{"compound": "A15 Ta3Au", "space_group": "Pm-3n", "system": "Ir substituting for Au, 1 in 8", "method": "BLYP", "electronic density of states near the Fermi level (within about 0.4 eV) [states/eV per atom]": 1.056}
{"compound": "IrMn2N", "space_group": "P-6m2", "system": "Fe-on-Mn substitution, 1-in-18 replacement", "method": "PBEsol", "electronic density of states near the Fermi level (within about 0.4 eV) [states/eV per atom]": 1.001}
{"compound": "MnCo2In", "space_group": "Fm-3m", "method": "PBEsol", "electronic density of states near the Fermi level (within about 0.4 eV) [states/eV per atom]": 0.959, "spin polarization near the Fermi level [%]": 22.65, "largest local magnetic moment (spin contribution) [μ_B]": 2.885, "E_MCA (positive: easy axis, negative: easy plane) [meV per atom]": 0.000, "magnetocrystalline anisotropy energy density (positive for an easy axis) [MJ/m³]": 0.000, "orbital magnetic moment μ_L of the most magnetic species [μ_B]": 0.022}
{"compound": "Ga4PdSc5", "space_group": "P4/mmm", "system": "neutral vacancy on the Ga sublattice (8-fold site), calculated in a cell of 40 atoms", "method": "PBEsol", "electronic density of states near the Fermi level (within about 0.4 eV) [states/eV per atom]": 0.594}
{"compound": "GeV7", "space_group": "Pm-3", "system": "Sn-on-Ge substitution, 1-in-4 replacement", "method": "PBEsol", "electronic density of states near the Fermi level (within about 0.4 eV) [states/eV per atom]": 1.039}
{"compound": "Ge2Ta3", "space_group": "P4/mbm", "system": "neutral interstitial C, calculated in a cell of 30 atoms", "method": "v2-sregTM", "electronic density of states near the Fermi level (within about 0.4 eV) [states/eV per atom]": 0.529}
{"compound": "Ga6Y", "space_group": "P4/nbm", "system": "neutral interstitial Ga, calculated in a cell of 28 atoms", "method": "PBEsol", "electronic density of states near the Fermi level (within about 0.4 eV) [states/eV per atom]": 0.256}
{"compound": "Cu3NiO6", "space_group": "Cmmm", "system": "Cl-on-O substitution (4-fold site), 1-in-18 replacement", "method": "r2SCAN", "electronic density of states near the Fermi level (within about 0.4 eV) [states/eV per atom]": 0.327, "spin polarization near the Fermi level [%]": -34.14, "M_tot per cell [μ_B]": 9.986, "largest local magnetic moment (spin contribution) [μ_B]": 0.930}